First-principles data

At the DFT-LDA level, Au3Cu (I4/mmm) (-2.4% biaxial strain in the (100) plane) shows a calculated Eg of 0.0 eV. Measurements on unstrained Au3Cu (ordered L1_2, Pm-3m) find a band gap of 0 eV (metallic, no gap). At the optPBE-vdW level, ZrScAg2Ga2 intermetallic (C2/m) shows a calculated Eg of 0.0 eV. According to HSE06 hybrid DFT, calcium rhodium silicide (CaRhSi5) (P4/mmm) (using the CaRhAl5 cell parameters) has a calculated Eg of 0.0 eV. According to SCAN, In2Ga3P3TeSe2 (Pmm2) has a calculated Eg of 0.0 eV. According to M06-SX, germanium (Ge) has a calculated Eg of 0.8 eV. At the r²SCAN+D3(BJ)-ATM+SOC level, potassium lutetium selenide (KLuSe2) (P-3m1) ((10-10)-plane biaxial strain: +2%, cell clamped out of plane) shows a calculated Eg of 2.3 eV. At the HSE06 hybrid DFT level, NiPdZn2As2 (P-4m2) (+0.75% uniaxial strain along [100]) shows a calculated Eg of 0.0 eV. At the DFT-LDA level, potassium gallium fluoride (KGa2F7) (Cmmm) (using the KSc2F7 cell parameters) shows a calculated Eg of 2.8 eV. According to HSE06 hybrid DFT, PbHg2TeSSe (P21) has a calculated Eg of 1.8 eV. According to r²SCAN+SOC, copper zinc germanide (CuZnGe) (F-43m) has a calculated Eg of 0.0 eV. According to HSE06 hybrid DFT, Y3PdAg2 intermetallic (P4/mmm) (at a pressure of 1 GPa) has a calculated Eg of 0.0 eV. According to DFT-LDA, niobium titanium silicide (NbTiSi) (Fmmm) has a calculated Eg of 0.0 eV.